- tetragonal ZnSnO₂ in P4mm: r2SCAN meta-GGA conduction-band effective mass 0.53 m0
- monoclinic InAlGa₂As₂Bi₂ in Pm: DFT-LDA volume 27.5 Å3/atom
- Al4P3Sb in R3m, +1% uniaxial strain along [0001]: r2SCAN meta-GGA calculated direct band gap 1.026 eV
- InSbSTe₂, 2D sheet: PBE+SOC calculated band gap 0.25 eV
- hexagonal TiSTe in P-6m2: TPSS density of states N(E) averaged over approximately EF ± 0.2 eV 0.747 states/eV per atom, spin polarization near EF 26.86 %, largest single-site spin moment (m_max) 0.196 μB
- MoSeTe, 2D sheet, biaxially strained in plane by +0.5%: LAK (remark: doubtful) ionization potential 5.73 eV
- CaC2-type strontium carbide: r2SCAN meta-GGA calculated direct band gap 2.796 eV
- monoclinic lutetium tantalate in Pc: RPBE calculated band gap 3.68 eV